germanium disulfide(0 0 1) slab (I-42d), terminated by half a layer of Ge, with 2 S beneath by DFT-r2SCAN => surface energy per unit area 0.6 J/m^2